Simulation summary

## Ca4Mg2As2BiSb in Cm
PBEsol results
electron effective mass: 0.29 m_e

## Mg3Cd3Se5Te in No. 8
r²SCAN results
electron effective mass: 0.15 m_e

## Al2PN in No. 8
PBEsol results
remark: without LO-TO splitting
highest zone-center phonon: 676 cm-1

## Pd2CaGeSi in No. 107
BLYP results
density of states within about 0.4 eV of the Fermi level: 0.519 states/eV per atom

## Ir7Fe5 in No. 65
HSEsol results
remark: not the ground state
magnetic moment: 1.53 μB/atom

## Ni2TiHfGe4 in No. 99, neutral Ni antisite on the Hf site (Ni_Hf), 32-atom host supercell, chemical potentials taken from the elemental phases
r²SCAN results
formation energy: 2.70 eV

## Mn12Si3Ge in No. 221
r2SCAN+rVV10 results
remark: doubtful: the cell isn't fully relaxed
volume: 10.9 Å³/atom

## Al2C in P-3m1
HSE06 results
density of states within about 0.2 eV of the Fermi level: 0.113 states/eV per atom

## SnPd2Y in No. 194, neutral Pd self-interstitial (Pd_i), 32-atom host supercell, chemical potentials taken from the elemental phases
MACE-MPA-0 (machine-learned potential) results
formation energy: -0.59 eV

## RhBaTeO6 in No. 149, (11-20) facet, 7.8 Å thick film
r²SCAN results
mean distance to the nearest neighbour: 1.969 Å
distance between the film's outermost nuclei: 7.307 Å
shortest distance between two atoms: 1.797 Å

## Cd3Hg2S3Se2 in C2, (100) surface, 9.4 Å film
HSE06 results
mean distance to the nearest neighbour: 2.431 Å
distance between the film's outermost nuclei: 9.093 Å
shortest distance between two atoms: 2.296 Å

## Tc2P3, (100) film, about 10 Å thick, with As for the outermost P
PBEsol results
mean distance to the nearest neighbour: 2.365 Å
height between the outermost atoms: 9.018 Å
distance from a replaced site to the nearest atom of the rest of the film: 2.512 Å